Calculated properties

trigonal Mg6S2Se3Te (P3m1, no. 156) / MACE-MPA-0 (machine-learned potential) / elastic modulus C44 14.88 GPa / Poisson's ratio (Voigt–Reuss–Hill average) 0.342 / vL (polycrystal) 4.836 km s⁻¹ / transverse elastic wave velocity in the polycrystal 2.371 km s⁻¹ / Debye temperature from elastic constants 264.4 K
tetragonal GeSiS4 (I-4, no. 82) / PET-OMat-S (machine-learned potential) / elastic modulus C44 23.34 GPa / Poisson's ratio (Voigt–Reuss–Hill average) 0.206 / vL (polycrystal) 4.098 km s⁻¹ / transverse elastic wave velocity in the polycrystal 2.495 km s⁻¹ / Debye temperature from elastic constants 282.6 K
rhombohedral In4PAs3 (R3m, no. 160) / GFN1-xTB (tight binding) / elastic modulus C44 13.20 GPa
trigonal In2AlP3 (P3m1, no. 156) / SevenNet-l3i5+D3(BJ) (machine-learned potential) / elastic modulus C44 29.27 GPa / Poisson's ratio (Voigt–Reuss–Hill average) 0.272 / theoretical Vickers hardness (Hv, empirical model) 5.083 GPa / vL (polycrystal) 5.121 km s⁻¹ / transverse elastic wave velocity in the polycrystal 2.867 km s⁻¹ / Debye temperature from elastic constants 331.1 K